With r2SCAN, we obtain for a Ga atom (bonded to 4 O; to 5 O without the defect; 2.10 Å from the defect) at an O vacancy (charge 0; the missing O was bonded to 2 Ga and 1 Zn; nearest metals Ga at 1.4 Å, Zn at 1.4 Å, Ga at 2.1 Å, Zn at 3.5 Å and Zn at 3.6 Å) in amorphous InGaZnO4 (cooled at 3 K/ps) (remark: not checked against measurements; a learned potential made the glass; with the core hole its sign may differ) a Ga 1s BE shift (initial state only) vs. mean Ga BE of the defect-free film of 0.13 eV and a defect-induced initial-state shift in the Ga 1s binding energy of the same atom of 0.19 eV.